Calculated properties

F10 P1 Sb1 (P-1, #2) by PBE+D3 (remark: doubtful: it includes the strain energy of another functional's geometry) => E_f -2.31 eV atom⁻¹
Hf2 N3 Nb1 (P-3m1, #164) by PET-OMat-S (machine-learned potential) => E_f -1.54 eV atom⁻¹
Zr6TiGeO16 (C2) by DFT (r2SCAN) => E_f -3.50 eV atom⁻¹
O4 Si1 Sn1 (F-43m, #216) by MACE-MPA-0 (machine-learned potential) => E_f -2.13 eV atom⁻¹
Ge3 N8 Si3 (Pm, #6) by PET-OMat-S (machine-learned potential) => E_f -0.62 eV atom⁻¹
HfPtNi2Si4 (Pm) by DFT-PBEsol => E_f -0.56 eV atom⁻¹
Cd1 Ga5 (P-6m2, #187) by DFT (LDA) => E_f 0.08 eV atom⁻¹
Al2 As1 In2 P3 (R3m, #160) by SevenNet-0 (machine-learned potential) => E_f -0.39 eV atom⁻¹